Calculated properties

La3CrS6 (Pnnm, No. 58) by HSE06 → theoretical minimum vertical gap between the valence and conduction bands 1.19 eV
CoIrTe6 (R-3, No. 148) by r2SCAN → perceptual lightness L* 82, a* (CIELAB colour) -2, yellowness (b*) 2, CIE 1976 a,b chroma 4